Computed values

Crystal  Case  Functional  Remark  Valence-band maximum relative to that of the wurtzite phase, aligned at the anions [eV]  CBM offset from the wurtzite phase with alignment at the anions [eV]
zinc blende AlN with Mg on 25% of the cation sites and Hf on 25% of the cation sites  stress-free, one quasi-random Al24Mg12Hf12N48 cell  HSE06 on r2SCAN+rVV10 geometries  not checked against measurements  -0.23  -0.82
rocksalt-structured GaN with substitutional Yb at a cation fraction of 25%  fully relaxed, single Ga36Yb12N48 SQS  HSE06 on r2SCAN+rVV10 geometries  not checked against measurements; 4f levels left out  0.55  0.04
zinc blende GaN doped with 29.2% Sc on the cation sites  fully relaxed, single Ga34Sc14N48 SQS  HSE06 on r2SCAN+rVV10 geometries  not checked against measurements  -0.12  -0.22
zinc blende AlN with Er on 33.3% of the cation sites  stress-free, one quasi-random Al32Er16N48 cell  HSE06 on r2SCAN+rVV10 geometries  not checked against measurements; 4f levels left out  -0.05  -0.28
Zn-Hf co-doped h-BN-like AlN (25% Zn, 25% Hf of cation sites), constrained to be planar  fully relaxed, single Al24Zn12Hf12N48 SQS  HSE06 on r2SCAN+rVV10 geometries  not checked against measurements  0.53  -0.30
rock salt GaN with Sc on 50% of the cation sites  stress-free, one quasi-random Ga24Sc24N48 cell  HSE06 on r2SCAN+rVV10 geometries  not checked against measurements  0.76  -0.31
rocksalt-structured GaN with substitutional Y at a cation fraction of 16.7%  fully relaxed, single Ga40Y8N48 SQS  HSE06 on r2SCAN+rVV10 geometries  not checked against measurements  0.58  -0.09
hafnium-doped, cation-deficient Al0.75Sc0.25N, hexagonal BN-like polymorph with planarity enforced, 6.25% dopant and 2.08% compensating vacancies on cation sites  fully relaxed, single Al32Sc12Hf3N48 SQS  HSE06 on r2SCAN+rVV10 geometries  not checked against measurements  0.56  -0.21
zinc blende Al0.75Sc0.25N with Zr on 12.5% of the cation sites and compensating vacancies on 4.17% of the cation sites  stress-free, one quasi-random Al28Sc12Zr6N48 cell  HSE06 on r2SCAN+rVV10 geometries  not checked against measurements  0.44  -0.54
zinc blende ZnO with Mg on 8.33% of the cation sites  stress-free, one quasi-random Zn44Mg4O48 cell  HSE06 on r2SCAN+rVV10 geometries  not checked against measurements  0.02  -0.11
zinc blende AlN doped with 8.33% In on the cation sites  fully relaxed, single Al44In4N48 SQS  HSE06 on r2SCAN+rVV10 geometries  not checked against measurements  0.01  -0.48
rock salt AlN with Y on 50% of the cation sites  stress-free, one quasi-random Al24Y24N48 cell  HSE06 on r2SCAN+rVV10 geometries  not checked against measurements  0.53  -0.41